{"formula": "Ni4Mn3Al", "sg": "No. 229", "xc": "DFT-PBE", "net magnetic moment [μB per atom]": 1.61}
{"formula": "CoPd", "sg": "No. 187", "case": "(11-20) surface, 4.0 Å film", "xc": "DFT-PBEsol", "net magnetic moment [μB per atom]": 1.14}